At the GGA-PBEsol level, KTaO<sub>3</sub> (potassium tantalum oxide) (space group Pm-3m) (-3% biaxial strain in (001), no Poisson relaxation) shows an energy relative to the unstrained cell of 42.04 meV/atom and a mean in-plane stress, positive in tension of -19.25 GPa.
According to PET-OMAD-S (machine-learned potential), Y<sub>2</sub>CaSe<sub>4</sub> (yttrium calcium selenide) (space group Fd-3m) has a formation energy of -1.88 eV/atom.
According to r2SCANh, Na<sub>3</sub>PaF<sub>8</sub> (sodium protactinium fluoride) (space group I4/mmm) (+2.4% uniaxial strain parallel to [001]) has a computed smallest direct gap of 6.044 eV.
According to GGA-PBEsol, Fe (space group I4/mmm) ((001) biaxial strain, ε = -0.5%) has a magnetic moment of 0.00 μB/atom. Measurements on Fe (bct, I4/mmm) find a saturation moment per atom of 2.2 μB (40 K, 0.8 nm film on MgO(001), Au capped, polarised neutron reflection).